First-principles data

compound  symmetry  case  functional  remark  result
Ga<sub>3</sub>Al<sub>5</sub>As<sub>7</sub>Sb  Cm, no. 8  neutral Al vacancy (V<sub>Al</sub>) (site 2 of 5), 32-atom cell, chemical potentials of the pure elements  HSE  doubtful: it includes the strain energy of another functional's geometry  defect formation energy 4.11 eV
HgZn5Se6  P1  neutral Hg-on-Zn antisite (site 1 of 5), 24-atom cell, from the pure elements  PET-OMAD-S+D3(BJ) (machine-learned potential)  -  defect formation energy 1.03 eV
Ca2Au3Sn2  C2/m  neutral Ca vacancy (next to 6 Au, 2 Ca and 6 Sn), 42-atom cell, from the pure elements  r²SCAN  -  defect formation energy 3.12 eV
LaCrP<sub>2</sub>O<sub>8</sub>  P-3, no. 147  neutral Cr antisite on the P site (Cr<sub>P</sub>), 36-atom supercell  optB88-vdW  -  total magnetic moment per cell 10 Bohr magnetons; largest single-site spin moment (m<sub>max</sub>) 2.707 Bohr magnetons
(100) Cs<sub>2</sub>IrClBr<sub>5</sub> surface  I4mm, no. 107  t<sub>film</sub> = 11.0 Å  r²SCAN  -  average distance from each atom to its closest neighbor 2.725 angstrom; distance between the top and bottom atomic planes of the slab 10.92 angstrom; shortest interatomic distance d<sub>min</sub> 2.346 angstrom
Sn<sub>5</sub>Ge<sub>7</sub> (tin germanide)  P3, no. 143  Sn-site Ga (Ga<sub>Sn</sub>) (next to 1 Ge and 3 Sn), 1 out of 15  MACE-MPA-0 (machine-learned potential)  -  substitution energy E<sub>sub</sub> -0.03 eV
Ti-Ag-Al compound TiAgAl<sub>5</sub>  Cm, no. 8  -  HSEsol  -  average volume per atom 16.3 Å³/atom
Mg<sub>2</sub>Pd<sub>4</sub>Pt<sub>2</sub>B (magnesium palladium platinum boride)  I4/mmm, no. 139  -  DFT-LDA  doubtful: it includes the strain energy of another functional's geometry  mixing enthalpy with respect to Fm-3m Mg<sub>2</sub>Pt<sub>6</sub>B and Fm-3m Mg<sub>2</sub>Pd<sub>6</sub>B -12.68 meV/atom
Ta<sub>2</sub>Mo<sub>3</sub>S<sub>10</sub> (tantalum molybdenum sulfide)  Cm, no. 8  2D form, 1-layer slab  rVV10  -  mean density of states in a window of roughly ±0.2 eV centred on E<sub>F</sub> 0.370 states/eV per atom
Rb<sub>2</sub>LaOsO<sub>6</sub> (rubidium lanthanum osmium oxide)  Fm-3m, no. 225  (110) facet, t<sub>film</sub> = 12.1 Å  optB88-vdW  doubtful: it includes the strain energy of another functional's geometry  γ<sub>surf</sub> 1.00 J/m^2
Hf-Cu-Zn compound Hf<sub>6</sub>CuZn<sub>5</sub>  Immm, no. 71  (001) facet, t<sub>film</sub> = 13.8 Å  r2SCAN+SOC  -  electron work function 4.39 eV
Ag<sub>2</sub>Al<sub>2</sub>SSe<sub>3</sub>  C2, no. 5  -  GGA-PBEsol  -  strong optical absorption onset E<sub>onset</sub> at 10 μm⁻¹ 2.853 eV; R at 589 nm 25.18 %; index of refraction at 589 nm 3.003; k at 589 nm 0.180; index of refraction at 193 nm 2.163; k at 193 nm 2.028